Crystal & Space group & System & Method & Remark & Formation energy [eV] \\
\hline
MgZn5S5Se & Cm & neutral S interstitial, 36-atom cell, from the pure elements & MACE-MPA-0 (machine-learned potential) & - & 1.7 \\
V15Pt & Pm-3m & neutral Pt-on-V antisite (site 1 of 4), 32-atom cell, V-rich & r2SCAN & - & 0.7 \\
Pt3PdTe8 & C2/m & neutral Te vacancy (site 2 of 3), 36-atom cell, from the pure elements & PBEsol & - & 2.0 \\
Co6Ga5Al & Cmmm & neutral Ga vacancy (site 2 of 3), 36-atom cell, from the pure elements & PBEsol & - & 2.0 \\
CdZn$_3$Te$_4$ & P$\bar{4}$m2 & neutral H$_{i}$ center, pure-element reservoirs, 32-atom supercell & r2SCAN & - & 2.0 \\
CaBi$_2$RuO$_6$ & R3 & neutral Va$_{Bi}$ center (site 1 of 2), pure-element reservoirs, 30-atom supercell & SevenNet-l3i5 (machine-learned potential) & - & 1.9 \\
EuCl2 & Pnma & neutral Li interstitial, 24-atom cell, Eu-rich & PBEsol & - & 1.3 \\
YHfNi & P4/nmm & neutral Ni vacancy, 24-atom cell, from the pure elements & HSE06 & doubtful: it includes the strain energy of another functional's geometry & 2.1 \\
WTiMo₂S₈ & #156 & V(S)[0] center (site 7 of 8), 36-site supercell, all Δμ = 0 relative to the elemental phases & rVV10 & - & 3.1 \\
Mg$_5$Zn & P4/mmm & neutral O$_{i}$ center, Zn-rich case, periodic cell with 54 atoms & MACE-MPA-0 (machine-learned potential) & - & -4.5 \\
Zn$_{10}$STe$_9$ & P1 & neutral Va$_{Te}$ center (site 5 of 9), pure-element reservoirs, 40-atom supercell & PBEsol & - & 2.9 \\
Y$_2$Ge$_3$ & Immm & neutral Va$_{Y}$ center, Y-rich case, periodic cell with 25 atoms & PET-OMat-S (machine-learned potential) & - & 3.8 \\